Calculated properties

ωB97M-V//r2SCAN+rVV10 predicts that the reaction GaBr* + F* + SiBr4(g) → GaBr2* + SiFBr3(g) at the added Ga atom (originally bonded to 6 F) on GaF3(01-12) + 1 GaF3 unit (2.01 nm² supercell) (remark: not checked against measurements; a state may be metastable) has a ligand-uptake reaction energy of -0.83 eV.
RPBE//rev-vdW-DF2 gives the reaction SiCl* → Cl* + Si* on Ru/Si-terminated CsCl-type RuSi(110) precovered with 14.4 Si per nm² (supercell area of 0.97 nm²) (remark: the surface itself rearranges; an adsorbed state may be short-lived; the barrier may be too high, as the path starts above the reactants' lowest state; the saddle has no imaginary mode on a rigid slab) an intrinsic activation energy of the surface step, from the adsorbed reactant of 1.06 eV and a transition-state energy relative to the separately adsorbed products of 1.07 eV.
r2SCAN + harmonic transition-state theory gives Br_i diffusion in TiAl3 [No. 139] (Br on the Al site with that atom kicked out in the ground state, along the fastest diffusion direction, in the (001) plane) (remark: not checked against measurements; one saddle of the network is mostly a move of host atoms, with an assumed prefactor; most of the impurity would be trapped at vacancies, so a measured diffusivity would be lower) a common logarithm of the diffusion constant in m² s⁻¹ at 100 °C of -22.9, a common logarithm of the diffusion constant in m² s⁻¹ at 400 °C of -16.1, a common logarithm of the diffusion constant in m² s⁻¹ at 800 °C of -12.9, an apparent activation energy of the diffusion coefficient at 400 °C of 1.14 eV and a log₁₀ of the diffusivity prefactor in m²/s at 400 °C of -7.6.
HSE06 gives P on Ge's site with added H near the interface of GeO2 on Ge(001) (3.6 Å into the Ge from interface 1) (remark: one site in one model; the passivant doesn't stay bonded at the defect; not checked against measurements) a H binding energy at fixed charge state q = -1 (free-atom reference, positive = bound) of 1.34 eV.
r²SCAN predicts that a Si dangling bond (backed by two O and one Si) with B in place of the Si near the interface of SiO2 on Si(001) (model 2) (a-SiO2 side of interface 1, d = 0.9 Å) (remark: one site in one model; the defect moves or rebonds away from this site; not checked against measurements) has a passivation reaction energy (negative if exothermic) exchanging atoms with α-rhombohedral B and Si (Fermi level at mid-gap of Si) of 0.52 eV.
r2SCAN molecular dynamics gives the recoil ejection of Al(NH2) from the surface of AlN(0001), with NH2 on three in four of the top Al atoms and NH3 on the rest (kick along the outward normal to the group Al(NH2) as a whole, which has 3 Al-N bonds to the surface and whose Al lies 2.42 Å below the highest atom, 1.00 nm² cell at 0 K, one trajectory after a recoil of 13.92 eV, the departing fragment being the kicked atoms with any ligands that hung on them, less any that have broken away) (remark: may be off, as the trajectory didn't conserve energy well) an upward displacement of the departing fragment at t = 104.88 fs of 3.52 Å, an upward displacement of the departing fragment at t = 158.88 fs of 4.00 Å, an upward displacement of the departing fragment at t = 205.38 fs of 4.50 Å, an upward displacement of the departing fragment at t = 238.38 fs of 5.00 Å, an upward displacement of the departing fragment at t = 278.69 fs of 5.51 Å and an upward displacement of the departing fragment at t = 327.78 fs of 6.02 Å.
PBEsol ΔSCF on r2SCAN geometries gives the Be_C-Sn_C associate in cubic diamond (C) (charge 0, atom: C with 3 C at 1.52 to 1.56 Å, 1 Be at 1.66 Å and 1 Sn at 2.30 Å, 1.7 Å from the defect) (remark: such values missed their lab check; one k-point can split like atoms by about 0.3 eV) a C 1s core-level shift (CLS) referenced to the ideal bulk crystal of -1.15 eV.
harmonic transition-state theory on rev-vdW-DF2 gives the reaction Rh(EtCp)(chd)* + H* → Rh(chd)* + EtCpH* on Rh(100) (EtCpH: 1-ethylcyclopentadiene, chd: 1,3-cyclohexadiene) (remark: this method missed its lab check on barriers; the path may rise further; only an estimate, as no saddle converged) a common logarithm of the rate constant of the forward reaction in s⁻¹ per site, at 200 °C and unit coverages of 11.5, a common logarithm of the rate constant of the forward reaction in s⁻¹ per site, at 300 °C and unit coverages of 11.8, a common logarithm of the rate constant of the forward reaction in s⁻¹ per site, at 400 °C and unit coverages of 12.1 and a log10 of the reverse rate coefficient in s⁻¹ per surface site at 300 °C, for unit coverages of the reacting species of -4.4.
LAK on r2SCAN geometries gives an In atom (bonded to 6 O; 2.61 Å from the defect) at interstitial H (charge -1; as a hydroxyl; nearest metals Zn at 2.6 Å, In at 2.6 Å, In at 2.9 Å, In at 2.9 Å and In at 3.0 Å) in amorphous In-Ga-Zn oxide (In:Ga:Zn = 2:1:2) (remark: such values missed their lab check, which had only other elements; a learned potential made the glass; it may ionize in a larger cell; metals trap two of the electrons, and in HSE06 such forms are almost never as stable as charge +1) a C_Q (e²qQ/h) of ¹¹⁵In of -90 MHz.
r2SCAN+rVV10//rev-vdW-DF2 gives the reaction SiH2Cl2* → SiH2Cl* + Cl* on Si-terminated MnP-type RhSi(011) (axes b < a < c) precovered with 12.6 Si per nm² (1.58 nm² cell) (remark: the same calculation in rev-vdW-DF2 missed its lab check on clean surfaces' barriers; the search may have missed a lower arrangement of the layer) an intrinsic activation energy of the surface step, from the adsorbed reactant of 0.62 eV and an energy of the activated complex relative to the reactant in the gas phase of 0.20 eV.
HISS predicts that a C dangling bond (backed by three Si, a C adatom over a second-layer C) with added OH near the interface of SiO2 on the polar faces of 4H-SiC (0.4 Å into the a-SiO2 from interface 1, (0001) Si face of 4H-SiC in contact with SiO2) (remark: one site in one model; shallow levels aren't counted; a lower structure may be missing; the defect moves or rebonds away from this site; its depth differs with its charge) has a thermodynamically stable charge state with EF at the 4H-SiC valence band maximum of 2 e and a stable defect charge in the n-type limit (EF = E_CBM) of 4H-SiC of 0.00 e.
LDA gives rutile TiO2 with 1 Ti replaced by Dy and 1 O by F in a supercell of 16 formula units (clamped single-domain crystal at 0 K, lowest-energy atomic arrangement found, optimized at zero stress, space group Cm, referred to ideal rutile axes a ≤ b) (remark: the same calculation in r2SCAN+rVV10 missed its lab check; the rutile cell can't hold a distortion that may lower it; the cell is polar, so this may be a frozen ferroelectric's response; undoped rutile TiO2 comes out much too soft) a lowest principal value of the static dielectric constant κ of 68.8, a median eigenvalue of the static permittivity tensor εs of 153 and a largest principal component of the total (electronic + ionic) static dielectric tensor of 241.
B3LYP-D4/C-PCM predicts that the transition state in the aqueous oxidation of the Si-Si bond of Si(SiH3)(OH)2-SiH3 (a cluster model of silicon) by HOCl (3 further explicit waters, etchant at 1 mol/L, one-step oxidation; at this point: 2 Si-O bonds form, Si-Si breaks, O-Cl breaks and 2 H transfers) has a Si–Si(leaving group) distance of 2.378 Å, an abs(ν_imag) of 334 cm⁻¹, a Si-O distance (forming bond) of 1.971 Å and an angle between the incoming and leaving groups at the reaction center of 82 deg.
HSE06 gives La on Hf's site next to Si on Hf's site in monoclinic HfO2 [P21/c] (charge 0, spin 1/2, about C1 symmetry, nucleus: O with 3 Hf at 2.05 to 2.12 Å, 2.68 Å from the atom with the most spin) (remark: a lower, rearranged state exists) a PAW-sphere p spin population of the atom of 0.017 electrons.
HSE06-D3(BJ)//r2SCAN+rVV10 predicts that the reaction Si-H* + BEt3 → Si-BEt2* + C2H6 (ligand exchange on a hydrogen-ended surface) on Si(100)-(2×1), with one H on each dimer atom (1.18 nm² cell) (remark: not checked against measurements) has an Ea (from the adsorbed state) of 0.87 eV, an E(TS) − E(separated reactants) of 0.30 eV, a transition-state energy relative to the adsorbed products of 0.92 eV and an overall barrier Eb (biggest climb from any state to a downstream state, up to and including desorption) of 0.87 eV.
r²SCAN gives Mn migration by the interstitial mechanism in 3C-SiC [F-43m] (path: the lowest for long-range travel, charge +1) (remark: a change of spin could lower the barrier; not checked against measurements) a lowest principal value of the migration dipole tensor, P_saddle − ⟨P_ground⟩ with the ground state averaged over its orientations (positive when it dilates the lattice) of -3.2 eV, a ΔP2 (ΔP1 ≤ ΔP2 ≤ ΔP3), principal values of the saddle-point elastic dipole minus the orientation-averaged ground-state dipole, positive = expansive of 8.5 eV and a largest principal value of the saddle-point elastic dipole tensor relative to the orientationally averaged ground-state dipole tensor (positive for lattice expansion) of 27.3 eV.
harmonic transition-state theory on optB88-vdW//rev-vdW-DF2 gives the surface reaction H2O* → OH* + H* over Ru(0001) in the presence of 2.5 adsorbed acac groups per nm² (1.59 nm² cell, acac: acetylacetonate) (remark: the same calculation in rev-vdW-DF2 missed its lab check on clean surfaces' barriers; any barrier to entering the layer is left out) a log₁₀ of the reaction probability per gas-surface collision at 300 °C, without blocking by the layer of -2.5.
r2SCAN+rVV10 gives pyridine adsorbed on fluorinated α-Al2O3(1-102), with 8.2 terminal F and 8.2 bridging F per nm² (coverage 0.82 per nm², intact) (remark: not checked against measurements; the surface is metastable, as it has a lower form; a bond of the surface opens) a binding energy to the surface (negative if bound) of -2.62 eV.
rev-vdW-DF2 predicts that In atom adsorbed on the surface of a freestanding 1T-HfSe2 monolayer (remark: depends on the cell's size; not checked against measurements) has a binding energy of the free neutral atom to the sheet (positive if bound) of 2.27 eV.
HSE06-D3(BJ)//r2SCAN+rVV10 gives the reaction Cl* → Cl(g) (desorption of a radical) at a surface In atom at the trench's edge on otherwise clean (001) surface of InAs in the β2(2×4) structure (with a bare neighbouring As atom, 2.96 nm² surface cell) (remark: not checked against measurements) a desorption energy of 2.76 eV.
rev-vdW-DF2 predicts that the band of the Mo-N stretch of NH2 bonded to Mo (one mode per cell) at the reacting site after the step N-MoF5* + NH3 → N-MoF4(NH2)* + HF (earlier: MoF6 binds at N-H and loses F as HF; one surface proton had also moved) on β-phase Si3N4 (0001) surface with areal densities of 6.0 NH2/nm² and 6.0 NH/nm² (1.5 nm² surface cell) (remark: not checked against measurements; the product may have lower forms) has an infrared band strength per cell for out-of-plane polarisation of 47 km/mol.
PBE0-D3(BJ) on r2SCAN+rVV10 geometries predicts that one H2 molecule in HfAl2O5 in the amorphous state (lowest-energy interstitial site of one cell, centre 2.3 Å from the nearest pristine host atom, shortest contact with the host H···O 2.27 Å) (remark: not checked against measurements; a learned potential made the glass; for the intact gas, which may also react with the glass) has a ΔE_sol (free gas → dissolved state, negative if exothermic) of 0.19 eV.
r2SCAN+rVV10 gives a metal-ferroelectric-metal stack of (001)-oriented P4mm PbTiO3 and Cu(001) electrodes at zero bias (TiO2-terminated bottom, PbO-terminated top, 16 cation monolayers, fcc Cu electrodes strained to match the film, abrupt single-domain supercell, polarization pointing toward the top electrode, plane 1 at the interface the polarization points away from) (remark: not checked against measurements; the electrode is strained by up to 8.7%) an out-of-plane polar offset Δz(cation–anion) at cation plane 7 of 0.31 Å, an out-of-plane polar offset Δz(cation–anion) at cation plane 8 of 0.41 Å, an out-of-plane polar offset Δz(cation–anion) at cation plane 9 of 0.31 Å, an out-of-plane polar offset Δz(cation–anion) at cation plane 10 of 0.41 Å, an out-of-plane polar offset Δz(cation–anion) at cation plane 11 of 0.31 Å and an out-of-plane polar offset Δz(cation–anion) at cation plane 12 of 0.41 Å.
HSE06 predicts that oxygen vacancy (V_O) close to the interface between amorphous La2O3 and amorphous SiO2 (site with 1 La and 2 Si neighbors in amorphous SiO2, 1.5 Å away from interface 2) (remark: one site in one model; includes a wider rearrangement of the stack; not converged with the cell's size; this method missed its lab check) has a thermodynamic charge-state transition energy (+2/+1) measured from the valence band top of amorphous La2O3 of 2.42 eV, an Ec − E(+2/+1), amorphous La2O3 of 2.31 eV, a thermodynamic charge-state transition energy (+2/+1) measured from the valence band top of amorphous SiO2 of 4.60 eV, an Ec − E(+2/+1), amorphous SiO2 of 2.87 eV, a thermodynamic charge-state transition energy (+1/0) measured from the valence band top of amorphous La2O3 of 2.62 eV and an Ec − E(+1/0), amorphous La2O3 of 2.11 eV.
HSE06 predicts that interstitial chlorine in amorphous indium gallium zinc oxide (In:Ga:Zn = 5:1:3) (at a site where it rests at charge -1 as a chloride ion, with Cl bonded to Zn at 2.32 Å, In at 2.64 Å, Zn at 2.69 Å, Zn at 2.76 Å, Fermi level at the conduction band minimum, against ½Cl2) (remark: a learned potential made the glass; not checked against measurements; one site in one model; includes a lasting rearrangement of the glass) has an energy of formation for charge state -1 of -1.12 eV.
HISS gives a V_As defect in the vicinity of the interface between HfO2 and the Ga-terminated (001) surface of GaAs (distance into GaAs from interface 1 of 1.8 Å, interface 1 being the upper (001) face of GaAs with cation termination, against HfO2, neighbours 4 Ga) (remark: one site in one model; a metastable level in HSE06; the same calculation in HSE06 missed its lab check) an ε(+3/+2) − E_VBM, GaAs of 0.54 eV and an ε(+2/+1) − E_VBM, GaAs of 0.05 eV.
r2SCAN+rVV10//rev-vdW-DF2 predicts that Rh(CH2CHCH2)(CO)2 adsorbed on Al/Rh-terminated RhAl(110) precovered with 7.9 H per nm² (1.01 nm² cell) (remark: the same calculation in rev-vdW-DF2 missed its lab check on clean surfaces) has a ΔE_ads (negative for stable adsorption) of -2.58 eV and a weakening of adsorption relative to the clean surface (positive if weaker) of 0.75 eV.
rev-vdW-DF2//r2SCAN+rVV10 gives the ligand transfer F* + BCl3 → Cl* + BFCl2, which hands Cl to a top Hf atom (originally bonded to 6 F) on HfOF2 (amorphous) (1.39 nm² supercell) (remark: r2SCAN+rVV10 missed its lab check on barriers; a lower path may exist; one site of one small amorphous model; the barrier may be largely the molecule's release from another site) an intrinsic activation energy (relative to the adsorbed reactant) of 0.42 eV, an energy of the TS referenced to the separated reactants of -0.01 eV and an ETS − E_products(ads) of 0.53 eV.
rev-vdW-DF2 gives the band of the bend of OH bonded to three La (the highest in wavenumber of 3 such; one mode per cell) at the reacting site after the step O-H* + HfCl4 → O-HfCl3* + HCl on hydroxylated (0001) surface of hexagonal La2O3 with 10.0 OH groups per square nanometer (1.2 nm² surface cell) (remark: such values missed their lab check in r2SCAN+rVV10; one of several forms of this termination; the product may have lower forms) a harmonic normal-mode frequency of 695 cm⁻¹.
LDA gives polar orthorhombic (Pca21) HfO2 with Y on 3.12% of the cation sites and P on 3.12% of the cation sites (stress-free, one quasi-random Hf30YPO64 cell, uniform polarization reversal with the polar and spacer layers swapping roles) (remark: not checked against measurements) a ΔE(reversed − initial), same dopant site occupancy of 4.7 meV per formula unit and a ½ΔP on switching, c-axis component of 46.9 μC cm⁻².
TASK gives an O vacancy near the interface of HfO2 on GaN(0001) (3.9 Å into the amorphous HfO2 from interface 2, the N face, (000-1), of GaN against HfO2, at a site bonded to 4 Hf) (remark: one site in one model; a metastable level in HSE06; the same calculation in HSE06 missed its lab check) an ε(+1/0) − E_VBM, GaN of 2.40 eV.
r2SCAN+rVV10 gives layered hexagonal (held flat) AlN with Ca on 16.7% of the cation sites and Si on 16.7% of the cation sites (clamped to the wurtzite phase's (0001) plane at -1% biaxial strain, one quasi-random Al32Ca8Si8N48 cell) a V per cation of 21.51 Å³, a lattice parameter ratio c/a of 1.591 and a mean in-plane stress (tensile positive) of -19.9 GPa.